DFT results

ZnInVO4F2 (Pna21) was studied in HSE06, where its calculated Eg equals 4.73 eV. Be3I4Br2 (Pna21) was studied in HSE06+D3, where its calculated Eg equals 5.19 eV.